First-principles data

HISS predicts that C40 TaGe₂ has a DOS near EF (about ±0.2 eV) of 0.287 states/eV per atom, a shear modulus (VRH average) of 131.1 GPa, a VRH Young's modulus of 316.1 GPa, a c11 of 327.5 GPa, a c12 of 82.60 GPa and a c13 of 85.73 GPa.
DFT (r2SCAN) gives tetragonal BaNiPdP₄ (space group No. 119) (uniaxial strain ∥ [100]: -1.5%) a DOS near EF (about ±0.2 eV) of 0.326 states/eV per atom, a strain energy of -0.342 meV atom⁻¹ and a uniaxial stress σ (positive in tension) of 0.044 GPa.
DFT (r2SCAN) gives orthorhombic YNi₂P₂ (space group No. 70) (constrained to the YNi₂B₂ lattice) a DOS near EF (about ±0.2 eV) of 0.343 states/eV per atom.
DFT (r2SCAN) predicts that tetragonal Li₃SbS₄ (space group No. 139) (at 1.5 GPa) (remark: doubtful: the average over energy may be far from the value at the Fermi level itself, and can even change the other way) has a DOS near EF (about ±0.2 eV) of 0.459 states/eV per atom.
DFT (r2SCAN) predicts that rock salt TaC (space group No. 225) has a DOS near EF (about ±0.2 eV) of 0.300 states/eV per atom and an average Fermi velocity of 9.969 10⁵ m/s.
DFT (r2SCAN) predicts that trigonal Rh₄NiCu (space group No. 156) has a DOS near EF (about ±0.2 eV) of 1.071 states/eV per atom, a spin polarization P close to the Fermi level of -18.03 % and a largest atomic spin magnetic moment of 1.015 μB.
DFT (LDA) predicts that rhombohedral AgZnIn₂ (space group No. 166) has a DOS near EF (about ±0.2 eV) of 0.331 states/eV per atom.
MS0 predicts that monoclinic MgHf₂N (space group No. 12) has a DOS near EF (about ±0.2 eV) of 0.548 states/eV per atom and an average Fermi velocity of 3.915 10⁵ m/s.
DFT (r2SCAN) predicts that trigonal TiMoSe₂Te₂ (space group No. 156) ((0001) biaxial strain, ε∥ = +2.4%, ε⊥ = 0) (remark: doubtful: the average over energy may be far from the value at the Fermi level itself, and can even change the other way) has a DOS near EF (about ±0.2 eV) of 0.305 states/eV per atom.
vdW-DF2 predicts that tetragonal Mn₂B (space group No. 140) has a DOS near EF (about ±0.2 eV) of 1.002 states/eV per atom.
DFT-PBEsol predicts that orthorhombic Cu₇PtAu (space group No. 44) has a DOS near EF (about ±0.2 eV) of 0.319 states/eV per atom.
DFT (r2SCAN) predicts that orthorhombic Hf₄Zr₂FeAs₂ (space group No. 38) (uniaxial strain ∥ [010]: -3%) has a DOS near EF (about ±0.2 eV) of 0.862 states/eV per atom, a strain energy of 9.291 meV atom⁻¹ and a uniaxial stress σ (positive in tension) of -4.853 GPa.
vdW-DF2 gives Al2V3Mo2 (space group C2/m) (on the lattice of Hf2V3Mo2) a DOS near EF (about ±0.2 eV) of 0.840 states/eV per atom.
DFT (r2SCAN) gives La2Rh3Zn (space group R-3m) a DOS near EF (about ±0.2 eV) of 0.450 states/eV per atom, a shear modulus (VRH average) of 35.72 GPa, a VRH Young's modulus of 97.24 GPa, a c11 of 170.2 GPa, a c12 of 66.21 GPa and a c13 of 94.92 GPa.
HLE17 gives orthorhombic CuO₂F (space group No. 20) (-2% (001) biaxial strain) a DOS near EF (about ±0.2 eV) of 0.190 states/eV per atom.
DFT (LDA) gives ZrTiSe3Te (space group Cm) (at 4.5 GPa) a DOS near EF (about ±0.2 eV) of 0.253 states/eV per atom.
r2SCAN+D3(BJ) gives Mg2In2O3Te2 (space group P-3m1) (remark: doubtful) a DOS near EF (about ±0.2 eV) of 0.252 states/eV per atom.
HISS predicts that tetragonal Fe₂RhCo₂NiGa₂ (space group No. 115) has a DOS near EF (about ±0.2 eV) of 0.122 states/eV per atom, a spin polarization P close to the Fermi level of 99.63 % and a largest atomic spin magnetic moment of 3.521 μB.
DFT-PBEsol predicts that trigonal NaHf₂Cl₆ (space group No. 162) has a DOS near EF (about ±0.2 eV) of 0.807 states/eV per atom.
DFT (r2SCAN) gives rhombohedral Ni₅Cu₃ (space group No. 166) a DOS near EF (about ±0.2 eV) of 0.889 states/eV per atom and a largest atomic spin magnetic moment of 0.614 μB.
hybrid DFT (HSE06) gives monoclinic La₃Ru₂Ge₃ (space group No. 12) (+2% (010) biaxial strain) a DOS near EF (about ±0.2 eV) of 0.304 states/eV per atom, a strain energy of 7.959 meV atom⁻¹ and an average in-plane stress (tensile positive) of 2.619 GPa.
DFT-PBEsol predicts that tetragonal MoRh₆Sn (space group No. 123) (-2% (001) biaxial strain) has a DOS near EF (about ±0.2 eV) of 0.616 states/eV per atom, a strain energy of 15.99 meV atom⁻¹ and an average in-plane stress (tensile positive) of -9.166 GPa.
DFT (LDA) predicts that W2ReSSe5 (space group Cm) (+1.5% biaxial strain in the (001) plane) has a DOS near EF (about ±0.2 eV) of 0.494 states/eV per atom.
AM05 gives orthorhombic Sr₂In₂Bi (space group No. 65) a DOS near EF (about ±0.2 eV) of 0.479 states/eV per atom.
hybrid DFT (HSE06) predicts that Au6Cu2Zn (space group Fmmm) (remark: doubtful: it relaxed to a cell whose proportions differ from the given one's by over 8%) has a DOS near EF (about ±0.2 eV) of 0.242 states/eV per atom.
DFT (r2SCAN) gives FeMn2S4 (space group C2/m) (remark: doubtful: the cell isn't fully relaxed) a DOS near EF (about ±0.2 eV) of 0.585 states/eV per atom, a spin polarization P close to the Fermi level of 33.82 % and a largest atomic spin magnetic moment of 3.897 μB.
DFT (r2SCAN) gives Ge2Si5C (space group P3m1) (at 3 GPa) a DOS near EF (about ±0.2 eV) of 0.095 states/eV per atom.
DFT (r2SCAN) predicts that Hf5C4O (space group R-3m) has a DOS near EF (about ±0.2 eV) of 0.264 states/eV per atom.
DFT (LDA) predicts that tetragonal NiPtAl₂ (space group No. 123) (+4.5% shear deformation between [100] and [001]) has a DOS near EF (about ±0.2 eV) of 0.402 states/eV per atom, an average Fermi velocity of 6.766 10⁵ m/s, a strain energy of 9.167 meV atom⁻¹ and a τ_shear of 5.123 GPa.
DFT-PBEsol predicts that GeTa2C2Sn (space group I-4m2) has a DOS near EF (about ±0.2 eV) of 0.819 states/eV per atom.
N12 predicts that Cu5Ir (space group Cmmm) has a DOS near EF (about ±0.2 eV) of 0.468 states/eV per atom.
MS2 predicts that tetragonal RuRh₈ (space group No. 139) has a DOS near EF (about ±0.2 eV) of 1.023 states/eV per atom.